Computed values

Crystal	System	Theory	Remark	Ga-Br distance at the transition state (a bond that the reaction forms) [Å]	Bromine–hydrogen separation in the transition state for the bond that breaks [angstrom]
(110) face of GaSb with no preadsorbed species	etch step *GaBr + HBr(g) → *GaBr-Br + H (on 1 Sb), where Br is shared with Ga (HBr splitting its H-Br bond; once the site has reacted with 1 HBr), periodic slab with a lateral area of 1.58 nm²	r2SCAN+rVV10	the molecule first splits at other atoms; the saddle covers only a later part of the step	3.06	3.28